r²SCAN gives the (100) surface of CdGeS4Tl2 (space group #121) (film thickness 7.7 Å) an ionization potential (IP) of 6.3 eV.
r²SCAN predicts that Co_Cr in B6CaCr2 (space group #71) (substitution level 1/6) (remark: doubtful: the average over energy may be far from the value at the Fermi level itself, and can even change the other way) has a DOS within ~0.4 eV of EF of 0.401 states/eV per atom.
r²SCAN gives Ba3Cr2O9Zr (space group #164) a DOS within ~0.4 eV of EF of 0.356 states/eV per atom, a spin polarization near EF of 99.96 % and a maximum local spin moment of 1.892 μ_B.
TASK gives In2GaAlP4 (space group I-42m) a calculated widest band gap in the vicinity of the Fermi level of 2.370 eV and a calculated occupied-unoccupied gap of 2.370 eV. In the lab, Al0.25Ga0.25In0.5P (alloy, F-43m) shows a band gap of 2.25 eV (disordered alloy, at direct-indirect crossover composition).
HSE gives the (010) surface of BeTe2Zn (space group #33) (film thickness 16.5 Å) a mean nearest-neighbour distance of 2.467 angstrom, a separation of the film's two opposite outermost atomic planes of 15.07 angstrom and a shortest nearest-neighbor distance of 2.347 angstrom.
AM05 gives O substituting for F in BaRhF6 (space group R-3m) (5.56% O) a DOS within ~0.4 eV of EF of 0.544 states/eV per atom, a spin polarization near EF of -37.47 %, a net spin magnetisation per cell of 3.999 μ_B and a maximum local spin moment of 0.914 μ_B.
r²SCAN gives Co_Bi in Bi2O9Si3 (space group #176) (substitution level 1/4) a unit-cell parameter a of 6.831 angstrom, a lattice parameter c of 9.506 angstrom, an average distance from the impurity site to the 3 nearest atoms of 1.806 angstrom and a change in average atomic volume of -0.262 %.
HSE predicts that Mn_Sc in MgSc2Si2 (space group #127) (substitution level 1/12) has a ΔE_sub of 2.1 eV.